First-principles data

α-B, substitutional Ge (6-fold site), 1 in 48 | r2SCAN | energy of substitution 4.65 eV
Y6C3Se2 (C2/m, monoclinic), neutral B in an interstitial position, 33-atom cell | HSE06 | average DOS within approximately ±0.4 eV of the Fermi level 0.319 states/eV per atom
Zr2NiGe2 (C2/m, monoclinic), Fe substitutional on Ni, 1 in 6 | r2SCAN | energy of substitution 1.19 eV
MgSc2Si2 (P4/mbm, tetragonal), Mn substitutional on Sc, 1 in 12 | PET-OMat-S (machine-learned potential) | energy of substitution 2.39 eV